Computed values

compound  space group  observed  method  result
L12 Ni₃Al  -  Debye temperature = 462 K (from elastic constants, from measured elastic moduli)  LDA  vL 6.61 km/s; transverse acoustic velocity 3.46 km/s; Debye temp. 514 K
fluorite-type SrCl2  Fm-3m  zone-centre LO phonon = 243 cm⁻¹ (fluorite)  r2SCAN+D4  highest Γ-point phonon frequency including LO-TO splitting 230 cm^-1; νLO(Γ) 230 cm^-1
BeSO₄  I4̄, tetragonal  formation enthalpy = -288.05 kcal/mol (α, 298 K)  r2SCANh  formation enthalpy -2.00 eV/atom
full-Heusler Pd₂TiSn  -  -  AM05  formation enthalpy -0.64 eV/atom